DFT results

tetragonal YNi2B2C (100) surface (I4/mmm, No. 139), 7.0 Å slab
functional: PBE
remark: doubtful: it includes the strain energy of another functional's geometry
surface energy: 2.4 J/m²

orthorhombic NiGe (Pnma), (010) surface, 5.1 Å film
functional: PBEsol
surface energy: 1.7 J/m²